Calculated properties

| formula | space group | case | method | remark | result |
|---|---|---|---|---|---|
| HfPdCu | I4mm | (110) surface, 9.5 Å film | PET-MAD-S 1.6 (machine-learned potential) | - | surface energy σ 1.68 J/m^2 |
| (001)-oriented B19 VPt surface | - | film 14.2 angstroms in thickness | r²SCAN+SOC | - | work function φ 5.06 eV |
| HfSn2S6 | C2/m | - | MACE-MPA-0+D3(BJ) (machine-learned potential) | - | bulk elastic modulus 46 GPa |
| ScHfNi | Pnma, orthorhombic | - | DFT-PBEsol | - | E_f -0.37 eV/atom |
| Mg₅LaAg₄ | P4/mmm, tetragonal | neutral Ag self-interstitial, periodic cell with 40 atoms | DFT-PBEsol | - | density of electronic states g(E) within roughly 0.4 eV on either side of the Fermi level 0.405 states/eV per atom |
| (100)-oriented Hg₂ZnTe₃ surface | I-4m2, tetragonal | film 9.0 angstroms in thickness | DFT-r2SCAN | - | IP 5.16 eV |
| TiRuO3 | R-3 | - | DFT-HSE06 | - | theoretical largest energy gap near the Fermi level 1.607 eV; theoretical HOMO-LUMO energy gap ΔEHL 1.607 eV |
| (100)-oriented Pd₂In₃ surface | P4/mbm, tetragonal | film 7.3 angstroms in thickness | DFT-HSE06 | - | theoretical band-gap energy 0.00 eV |
| CsCl-type CaPd | - | neutral missing Ca atom, periodic cell with 32 atoms | DFT-HSE06 | - | density of electronic states g(E) within roughly 0.4 eV on either side of the Fermi level 0.338 states/eV per atom |
| Hf3TiZr8N4 | C2/m | - | SevenNet-l3i5 (machine-learned potential) | - | polycrystalline shear wave velocity 2.445 km s⁻¹; elastic Debye temperature θD 312.4 K |
| (110)-oriented La₃Ag₂Zn surface | P4/mmm, tetragonal | film 7.9 angstroms in thickness | DFT-PBEsol | - | surface energy σ 0.92 J/m^2 |
| CoFe2Se4 | C2/m | - | BEEF-vdW | - | density of electronic states g(E) within roughly 0.2 eV on either side of the Fermi level 0.751 states/eV per atom; spin polarisation in the vicinity of the Fermi level -18.57 %; highest spin magnetic moment among all atomic sites 1.211 Bohr magnetons |
| Pd₄PtAg₃ | Pm, monoclinic | - | EAM (force field) | - | cell volume per atom 15.4 Å³ per atom |
| Be3Cd2Zn2Se7 | Cm | Te substituting for Se (site 2 of 7), 1 in 21 | DFT-HSE06 | - | theoretical largest energy gap near the Fermi level 2.221 eV; theoretical HOMO-LUMO energy gap ΔEHL 2.221 eV |
| (100)-oriented Ca₂CdAsSb surface | Cmc2₁, orthorhombic | film 4.4 angstroms in thickness | DFT-r2SCAN | - | IP 3.78 eV |
| La₂Pt₄PdGa₃ | C222, orthorhombic | Zn substitutional on Ga (8-fold site), substituted fraction x = 1/9 | DFT-r2SCAN | - | density of electronic states g(E) within roughly 0.4 eV on either side of the Fermi level 0.447 states/eV per atom |
| Co₄Pt₆Ni₂Cu₃Au | P1, triclinic | - | DFT-r2SCAN | - | density of electronic states g(E) within roughly 0.4 eV on either side of the Fermi level 0.714 states/eV per atom; spin polarisation in the vicinity of the Fermi level -53.90 %; highest spin magnetic moment among all atomic sites 2.127 Bohr magnetons |
| Ir₄Ni | R-3m, rhombohedral | - | PET-OMat-S (machine-learned potential) | - | minimum optical phonon frequency ω_min at the Γ point (imaginary modes negative) 65.79 cm^-1 |
| (100)-oriented Rb₂NiH₄ surface | I4/mmm, tetragonal | film 11.7 angstroms in thickness | DFT-r2SCAN | - | electron affinity χ 1.71 eV |
| NbSn2Te4Se2 | C2/m | - | DFT-r2SCAN | doubtful: it includes the strain energy of another functional's geometry | E_f -0.34 eV/atom |
| Rb₂ThAg₂Se₄ | C2/m, monoclinic | Sb substitutional on Se (4-fold site), with 8.33% antimony | DFT-PBEsol | doubtful: the moment doesn't fit the electron count, so bands are partly filled on this k-mesh | theoretical largest energy gap near the Fermi level 0.629 eV; theoretical HOMO-LUMO energy gap ΔEHL 0.000 eV |
| Sr₂SiGeS₆ | Fm-3m, cubic | - | DFT-r2SCAN | - | theoretical density 3.681 g/cc; average distance from each atom to its closest neighbor 2.519 angstrom; a 9.454 angstrom; Si–neighbour distance averaged over the 6 closest atoms 2.296 angstrom; Ge–neighbour distance averaged over the 6 closest atoms 2.431 angstrom |
| (10-10)-oriented Rh₂Ga₂Ge surface | P-3m1, trigonal | film 10.7 angstroms in thickness | DFT-r2SCAN | - | theoretical band-gap energy 0.00 eV |
| SrCaZnAs₂ | Cmc2₁, orthorhombic | - | r²SCAN+D4 | - | electron effective mass 0.31 m_0 |
| LaAgAsF | - | (100) film, about 8 Å thick (on the ordered crystal's own axes), with H for the outermost F | DFT-PBEsol | - | density of electronic states g(E) within roughly 0.2 eV on either side of the Fermi level 0.255 states/eV per atom |
| SrCoNi2 | R-3m | - | MACE-MPA-0 (machine-learned potential) | - | minimum optical phonon frequency ω_min at the Γ point (imaginary modes negative) 68.59 cm^-1 |
| (110)-oriented VPd₃Cu₂ surface | P4/mmm, tetragonal | film 11.6 angstroms in thickness | DFT-HSE06 | - | theoretical band-gap energy 0.00 eV |
| TiTa₅Al₂C₄ | P3m1, trigonal | Hf substitutional on Ti, substituted fraction x = 1/4 | DFT-r2SCAN | - | a 3.105 angstrom; lattice parameter c 19.04 angstrom; average of the 3 shortest interatomic distances from the doping site 2.194 angstrom; relative change in mean atomic volume 0.752 % |
| MgAuSb | - | (110) film, about 11 Å thick (on the ordered crystal's own axes), with Zn for the outermost Mg | DFT-PBEsol | - | average distance from each atom to its closest neighbor 2.709 angstrom; thickness excluding van der Waals radii 9.574 angstrom; distance from a substituent to the closest unsubstituted atom of the slab 2.620 angstrom |
| Mo2Rh5Co | Amm2 | neutral O interstitial, 32-atom cell | WC | - | density of electronic states g(E) within roughly 0.4 eV on either side of the Fermi level 0.849 states/eV per atom; spin polarisation in the vicinity of the Fermi level 0.49 %; M_tot per cell 3.016 Bohr magnetons; highest spin magnetic moment among all atomic sites 0.797 Bohr magnetons |
| trizirconium tetranitride (Zr₃N₄) | R-3m, rhombohedral | C substitutional on N (3-fold site), substituted fraction x = 1/28 | DFT-r2SCAN | - | a 3.433 angstrom; lattice parameter c 25.41 angstrom; average of the 3 shortest interatomic distances from the doping site 2.277 angstrom; relative change in mean atomic volume 0.238 % |
| Zn₃Al₂Zr₃N₈ | Cm, monoclinic | C substitutional on N (site 5 of 6), substituted fraction x = 1/16 | DFT-HSE06 | - | M_tot per cell 1 Bohr magnetons; highest spin magnetic moment among all atomic sites 0.340 Bohr magnetons |